DFT results

ferroelectric orthorhombic hafnium oxide, C substituting for O (C_O), O site with 3 Hf ligands, mean bond length 2.10 Å, net spin moment 1 μB when the charge is +1 and 0 μB when it is 0, metastable geometry at charge +1 | HISS (remark: from an extrapolated curve; such barriers missed their lab check, and real ones can be far lower) | classical capture barrier from the configuration-coordinate curves (hole capture at charge 0): 1.32 eV